CsP4F13 [I-4] was studied in PBE+D3(BJ), where its atomic volume equals 18 Å³ per atom. Zn2SSe [No. 156] (+1.5% biaxial (0001) strain at constant perpendicular cell length) was studied in DFT (LDA) (remark: without LO-TO splitting), where its highest phonon wavenumber at q = 0 (without LO–TO splitting) equals 302 1/cm. the tungsten niobium vanadium oxide WNb2VO8 [No. 6] was studied in DFT-r2SCAN, where its near-Fermi-level density of states (DOS, window half-width ≈ 0.4 eV) equals 0.377 states/eV per atom, its spin polarisation in the vicinity of the Fermi level equals 30.60 % and its maximum site-projected spin moment equals 1.421 μB. A freestanding sheet of tin copper bismuth telluride SnCuBi4Te8 was studied in DFT-r2SCAN (remark: doubtful), where its work function Φ equals 5.5 eV. thiogallate-type CdAl2S4 was studied in HSE03, where its theoretical direct band gap equals 3.679 eV. As measured, it has a band gap of 4.2 eV (tetragonal, approximate). Within optB88-vdW, the indium gallium aluminum oxide In2GaAlO6 [No. 8] is found to have a formation energy from the elements of -2.2 eV atom⁻¹. the niobium nitride Nb4N3 [No. 139] (fixed W4N3 cell) was studied in DFT-PBEsol, where its mean nearest-neighbour (NN) spacing equals 2.110 angstrom and its avg. 1NN shell distance (Nb site) equals 2.125 angstrom. Within GW (G0W0 from PBE), the calcium chloride CaCl2 [No. 225] (ε_biax = +3% in the (001) plane) is found to have a theoretical direct band gap of 7.652 eV. In the lab, unstrained CaCl2 (Pnnm) shows a band gap of 10.5 eV (single crystal, XPS and quantum yield). Within PET-OMAD-S+D3(BJ) (machine-learned potential), MoSTe [No. 164] (ε_biax = -1.5% in the (0001) plane) is found to have an atomic volume of 19 Å³ per atom. CoPt2Ni intermetallic [No. 166] was studied in EAM (force field), where its elastic stiffness c44 equals 57.25 GPa, its ν (Hill average) equals 0.371, its longitudinal sound velocity v_l (polycrystalline) equals 4.304 km/s, its polycrystalline transverse sound velocity equals 1.948 km/s and its Debye temperature from elastic wave velocities equals 279.7 K. rock salt InN [No. 225] was studied in PET-OMat-S (machine-learned potential), where its longitudinal sound velocity v_l (polycrystalline) equals 5.758 km/s, its polycrystalline transverse sound velocity equals 3.327 km/s and its Debye temperature from elastic wave velocities equals 466.5 K. As measured, InN (P63mc) has a Debye temperature of 660 K (298 K). Sn4S5Se3 [No. 8] (uniaxially strained by -2.4% along [010]) was studied in PET-OMat-S (machine-learned potential), where its atomic volume equals 25 Å³ per atom. Within DFT-r2SCAN, GeSi3O8 [P3] (at 1.5 GPa) is found to have a CBM effective mass of 0.60 m0. T2-MgAl2C2 was studied in DFT-HSE06, where its theoretical bandgap equals 2.5 eV. A freestanding sheet of calcium aluminum sulfide CaAl2S4 was studied in DFT-PBEsol, where its mean nearest-neighbour (NN) spacing equals 2.296 angstrom, its z_max − z_min of the atomic positions equals 9.425 angstrom, its a equals 3.761 angstrom and its mean distance between the calcium site and the 6 closest atoms equals 2.708 angstrom. the tantalum niobium phosphide Ta2Nb3P5 [No. 166] was studied in DFT-r2SCAN, where its density equals 8.168 g/cm^3, its mean nearest-neighbour (NN) spacing equals 2.518 angstrom, its a equals 3.578 angstrom, its c equals 43.76 angstrom and its mean distance between the phosphorus site and the 6 closest atoms equals 2.529 angstrom.